First-principles data

Compound	Space group	System	Theory	Result
Sr4AsBiO	I4mm	-	r²SCAN	density 5.156 g/cm³; mean distance to the nearest neighbour 2.790 Å; lattice constant a 4.909 Å; lattice constant c 17.38 Å; mean distance from the As site to its 13 nearest neighbours 3.556 Å
RhCuAl2	Fm-3m	-	r²SCAN	density 6.953 g/cm³; mean distance to the nearest neighbour 2.576 Å; lattice constant a 5.949 Å; mean distance from the Rh site to its 8 nearest neighbours 2.576 Å
Rh2SnPb3	Pn-3m	-	r²SCAN	density 11.16 g/cm³; mean distance to the nearest neighbour 2.838 Å; lattice constant a 6.554 Å; mean distance from Sn to its 4 nearest neighbours 2.838 Å; mean distance from Pb to its 4 nearest neighbours 2.838 Å
nickel germanate (Ni2GeO4)	Fd-3m	biaxially strained by -1% in the (001) plane	HSE	density 6.118 g/cm³; mean distance to the nearest neighbour 1.850 Å; shortest distance from Ni to its first shell of neighbours 2.044 Å; longest distance from Ni to its first shell of neighbours 2.070 Å; strain normal to the (001) plane 0.960 %